DFT results

monoclinic GeCu$_2$O$_4$ (C2/c, #15), Ag replacing Cu, substitution level 1/8
functional: HSE
remark: doubtful: it includes the strain energy of another functional's geometry
substitution energy E$_{sub}$: 2.18 eV

L12 NbRu$_3$, Pb replacing Ru, substitution level 1/24
functional: SevenNet-0 (machine-learned potential)
substitution energy E$_{sub}$: 1.82 eV

tetragonal LiInSe$_2$ (I4$_1$/amd, #141), Sb replacing Se, substitution level 1/16
functional: optPBE-vdW
remark: doubtful: it includes the strain energy of another functional's geometry
substitution energy E$_{sub}$: 1.97 eV

α-Ga$_2$O$_3$, Nb replacing Ga, substitution level 1/16
functional: SCAN+rVV10
remark: doubtful: it includes the strain energy of another functional's geometry
substitution energy E$_{sub}$: 0.66 eV

Fe2Ge (P-62m), Al substituting for Fe (12-fold site), 1 in 18
functional: r2SCAN+rVV10
remark: doubtful: it includes the strain energy of another functional's geometry
substitution energy E$_{sub}$: 0.79 eV

hexagonal InAl$_2$C (P6$_3$/mmc, #194), Ga replacing In, substitution level 1/8
functional: LDA
remark: doubtful: it includes the strain energy of another functional's geometry
substitution energy E$_{sub}$: -0.10 eV

tetragonal Pt$_2$CuAl (P4/mmm, #123), Rh replacing Pt, substitution level 1/16
functional: r2SCAN+SOC
remark: doubtful: it includes the strain energy of another functional's geometry
substitution energy E$_{sub}$: 0.34 eV

orthorhombic Sc$_2$Pt$_4$AlSi (Amm2, #38), Zn replacing Pt (next to 2 Al, 4 Pt, 4 Sc and 1 Si), substitution level 1/24
functional: GGA-PBEsol
substitution energy E$_{sub}$: 1.26 eV

TaMn4Rh (F-43m), V substituting for Mn, 1 in 16
functional: HSE
remark: doubtful: the cells may differ in a second way, such as a distortion that only some of them made, so their differences needn't come from the stated change
substitution energy E$_{sub}$: -2.81 eV

monoclinic Sn$_3$Ge$_4$Si$_5$ (Pm, #6), B replacing Si (site 3 of 5), substitution level 1/10
functional: PET-OMat-S (machine-learned potential)
substitution energy E$_{sub}$: 0.99 eV

trigonal V$_4$CP$_2$N (P$\bar{3}$m1, #164), S replacing N, substitution level 1/4
functional: TM
remark: doubtful: it includes the strain energy of another functional's geometry
substitution energy E$_{sub}$: 1.30 eV

CdO (Fm-3m), Ge substituting for Cd, 1 in 16
functional: r²SCAN
substitution energy E$_{sub}$: 0.46 eV

NbPt5Pd2 (I4/mmm), Mo substituting for Nb, 1 in 5
functional: HSE
substitution energy E$_{sub}$: 2.34 eV

chalcopyrite CdGeP2 (I-42d), Pb substituting for Ge, 1 in 8
functional: PBEsol+D3(BJ)
remark: doubtful: it includes the strain energy of another functional's geometry
substitution energy E$_{sub}$: 1.19 eV

4H-ZnS (P63mc), Bi substituting for S (site 2 of 2), 1 in 16
functional: r2SCAN+rVV10
remark: doubtful: it includes the strain energy of another functional's geometry
substitution energy E$_{sub}$: 4.08 eV

tetragonal La$_2$AgBi (P4/mmm, #123), Cu replacing Ag, substitution level 1/8
functional: r²SCAN
substitution energy E$_{sub}$: 0.55 eV

monoclinic In$_4$N$_3$P (Pm, #6), As replacing N (site 2 of 3), substitution level 1/12
functional: PBEsol+D3(BJ)
remark: doubtful: it includes the strain energy of another functional's geometry
substitution energy E$_{sub}$: 0.74 eV

tetragonal Sc$_5$As$_4$S (I4/m, #87), Sn replacing As, substitution level 1/16
functional: GGA-PBEsol
substitution energy E$_{sub}$: 2.17 eV

rhombohedral ordered HgSe$_{0.5}$Te$_{0.5}$ (R3m, #160), Ag replacing Hg (next to 4 Te), substitution level 1/16
functional: SOGGA
remark: doubtful: it includes the strain energy of another functional's geometry
substitution energy E$_{sub}$: 0.39 eV

orthorhombic MgCu$_2$SnSe$_4$ (Pmn2$_1$, #31), Cd replacing Cu, substitution level 1/8
functional: r2SCAN+SOC
remark: doubtful: it includes the strain energy of another functional's geometry
substitution energy E$_{sub}$: 0.00 eV

B2 PdCu, Lu replacing Pd, substitution level 1/16
functional: HSE
substitution energy E$_{sub}$: -2.08 eV

Sn$_2$S$_3$, Cl replacing S (2-fold site) in a sheet, substitution level 1/18
functional: r2SCAN+D3(BJ)
substitution energy E$_{sub}$: -0.53 eV

tetragonal Ta$_2$VRh (P4$_2$/mmc, #131), W replacing Ta, substitution level 1/16
functional: r²SCAN
substitution energy E$_{sub}$: 0.46 eV

PoI4 (P-1), Br substituting for I (2-fold site), 1 in 24
functional: PET-MAD-S 1.6+D3(BJ) (machine-learned potential)
substitution energy E$_{sub}$: -0.21 eV

Pt9Pd2Sb (P4/mmm), Au substituting for Pd, 1 in 8
functional: r2SCAN-L
remark: doubtful: it includes the strain energy of another functional's geometry
substitution energy E$_{sub}$: 0.27 eV

rhombohedral In$_2$Al$_5$As$_7$ (R3m, #160), Pb replacing In (site 1 of 2), substitution level 1/6
functional: MACE-MPA-0 (machine-learned potential)
substitution energy E$_{sub}$: 1.08 eV

rhombohedral Ca$_4$Sn$_3$GeN$_8$ (R$\bar{3}$m, #166), Bi replacing Sn, substitution level 1/6
functional: HSE
remark: doubtful: it includes the strain energy of another functional's geometry
substitution energy E$_{sub}$: 3.16 eV

Hf4CN (Cmmm), W substituting for Hf (next to 2 C and 1 N), 1 in 16
functional: r²SCAN
substitution energy E$_{sub}$: 1.15 eV

rhombohedral LiLa$_2$FeO$_6$ (R$\bar{3}$, #148), Ru replacing Fe, substitution level 1/4
functional: r²SCAN
remark: not the ground state
substitution energy E$_{sub}$: 0.81 eV

orthorhombic La$_2$Ir$_3$CuP$_4$ (C222, #21), Mn replacing Ir (4-fold site), substitution level 1/9
functional: HSE
remark: doubtful: it includes the strain energy of another functional's geometry
substitution energy E$_{sub}$: -0.04 eV

trigonal IrAl$_6$Si$_2$ (P31m, #157), Ru replacing Ir, substitution level 1/6
functional: LDA
remark: doubtful: it includes the strain energy of another functional's geometry
substitution energy E$_{sub}$: 0.81 eV

WAl5 (P6322), Fe substituting for Al (site 2 of 3), 1 in 40
functional: GGA-PBEsol
remark: doubtful
substitution energy E$_{sub}$: 0.60 eV